{"formula": "W occupying an Al site at the coincidence-site-lattice Σ7 (321)[1̄11] symmetric tilt boundary in CsCl-type RuAl", "case": "substituting for Al 1.5 Å from the boundary plane, one solute atom per 1.00 nm²", "xc": "r2SCAN", "remark": "not checked against measurements", "ΔE_seg from a substitutional site in bulk RuAl (negative = attractive) [eV]": 0.38}
{"formula": "S on the Al site at the coincidence interface between RuAl(110) and O-terminated α-quartz SiO₂(0001)", "case": "one solute atom per 1.26 nm², matched at 10:6 surface cells, rotated by 0°, SiO2 strained by 1.1% and -1%", "xc": "RPBE", "remark": "not checked against measurements; an idealized interface, with no sites tried inside the SiO2; the partner has distorted; the host has moments that may be an artifact; the interface was relaxed in a higher electronic state; the solute relaxes over 1 Å off that site", "E_seg,min (from a substitutional site in bulk RuAl, negative if bound) [eV]": -1.55}
{"formula": "Co_Ru substitutional defect at the coincidence-site interface of RuAl(110) and TiN(111) with N termination of TiN", "case": "one solute atom per 1.64 nm², matched at 13:21 surface cells, rotated by 11.3°, TiN strained by 1.7% and -1.2%", "xc": "RPBE", "remark": "not checked against measurements; an idealized interface, with no sites tried inside the TiN", "E_seg,min (from a substitutional site in bulk RuAl, negative if bound) [eV]": -0.45}
{"formula": "Mo occupying Al sites at the coincidence-lattice interface of RuAl(110) against Ta-terminated TaN(0001) (WC structure)", "case": "one solute atom per 1.51 nm², matched at 6:10 surface cells, rotated by 24.7°, TaN strained by 1.6% and -0.5%", "xc": "r2SCAN", "remark": "not checked against measurements; an idealized interface, with no sites tried inside the TaN", "E_seg,min (from a substitutional site in bulk RuAl, negative if bound) [eV]": 0.09}